Calculated properties

| Formula | System | Method | Remark | Result |
|---|---|---|---|---|
| methylated amorphous SiO2 with 2.8 Si-CH3/nm² and 1.4 OH/nm² (model of SiOCH) | reaction O-H* + Ru(acac)3 → O-Ru(acac)2* + Hacac (Ru(acac)3 = tris(acetylacetonato)ruthenium) at a full inhibitor layer of (dimethylamino)trimethylsilane (bound by SiMe3(NMe2) + H* → SiC3H9* + C2H7N; 0.7 per nm²), surface cell area 1.45 nm², p = 10 Pa | transition-state theory on optB88-vdW//r²SCAN+rVV10 | not checked against measurements; an unconfirmed saddle; crowded by its periodic images; one patch of a glass that a learned potential made; the slab may have a lower form; with estimated vibrations | Arrhenius activation energy for reaction from the adsorbed state (250 °C) 1.62 eV; log k (base 10, k in s⁻¹) for the surface reaction from the adsorbed state at 250 °C -5.3 |
| TiN (100), bare | reaction [C5H4N]* + Ru(PhEt)(Et-chd) → [C5H4N]Ru(PhEt)* + Et-chd (Ru(PhEt)(Et-chd) = (1-ethyl-1,4-cyclohexadiene)(ethylbenzene)ruthenium) at a full inhibitor layer of pyridine (bound by pyridine → C5H4N* + ½ H2; 4.5 per nm²), surface cell area 1.78 nm², p = 10 Pa | transition-state theory on optB88-vdW//r²SCAN+rVV10 | not checked against measurements; from a constrained structure, not a true saddle; its electronic state is in doubt; with estimated vibrations | Arrhenius activation energy for reaction from the adsorbed state (250 °C) 6.09 eV; log k (base 10, k in s⁻¹) for the surface reaction from the adsorbed state at 250 °C -44.8 |
| Mo (110), bare | reaction Ru(chd)(CO)3 → Ru(chd)(CO)2* + CO* (Ru(chd)(CO)3 = tricarbonyl(1,3-cyclohexadiene)ruthenium), surface cell area 1.12 nm², p = 10 Pa | transition-state theory on r²SCAN+rVV10 | this method missed its lab check on sticking probabilities | Arrhenius activation energy for reaction from the adsorbed state (250 °C) 0.36 eV; log10 of the first-order pre-exponential factor for reaction of the adsorbed species in s⁻¹ at 250 °C 13.1; log k (base 10, k in s⁻¹) for the surface reaction from the adsorbed state at 250 °C 9.7; log10(k_−1/s⁻¹) for the reverse step at 250 °C 7.1; log10 of the gross forward rate per site in s⁻¹ at 250 °C, not corrected for the reverse reaction 4.2 |
| a-Si3N4 with an areal density of 4.3 per nm² for NH2 and 4.3 per nm² for NH | reaction N-H* + MoF6 → N-MoF5* + HF, surface cell area 1.16 nm², p = 10 Pa | transition-state theory on HSE06-D3(BJ)//r²SCAN+rVV10 | r2SCAN+rVV10 missed its lab check on sticking probabilities; a lower path may exist; its edge-sharing tetrahedra may be unusually reactive; one patch of a glass that a learned potential made; the slab has a lower form | Arrhenius activation energy for reaction from the adsorbed state (250 °C) 0.50 eV; log k (base 10, k in s⁻¹) for the surface reaction from the adsorbed state at 250 °C 7.2; log10(k_−1/s⁻¹) for the reverse step at 250 °C 7.8; log10 of the reaction probability at 250 °C -0.7 |